[r²SCAN] Cu2MnGa (space group Fm-3m, cubic), AFM ↑↑↓↓ (remark: doubtful): energy relative to the parallel start = 74.58 meV per Mn atom
[AM05] LaPdMnGe2 (space group I-4m2, tetragonal), up-up-down spin configuration (remark: doubtful): energy relative to the parallel start = 20.15 meV per Mn atom
[r²SCAN] Cu2MnSn (space group Fm-3m, cubic), AFM ↑↑↓↓ (remark: doubtful): energy relative to the parallel start = 95.85 meV per Mn atom